1. 4H-silicon carbide, pair made of an oxygen interstitial and boron incorporated on the carbon sublattice, 4H polytype, charge +1, on the C site with 4 Si at 1.89 Å, atom: B with 1 O at 1.38 Å and 2 Si at 1.89 Å, part of the defect: PBEsol ΔSCF on r2SCAN geometries (remark: such values missed their lab check, which had only other elements; less sure, as charge may have moved towards the hole) B 1s BE shift referenced to the boron-on-silicon defect with charge -1 0.47 eV